AlNbO$_{4}$ (C2/c) by PET-OMAD-S (machine-learned potential) -> G$_{VRH}$ 97.28 GPa, E$_{VRH}$ 254.8 GPa, Poisson's ratio (Voigt–Reuss–Hill average) 0.310, longitudinal wave speed c$_{L}$ in a polycrystal 8.084 km s⁻¹, transverse sound velocity v$_{t}$ of the polycrystalline aggregate 4.245 km s⁻¹, Debye temperature derived from elastic moduli 669.0 K